First-principles data

H2Si2O3 in Fdd2, no. 43 / HSE06 hybrid DFT / calculated smallest direct gap: 8.40 eV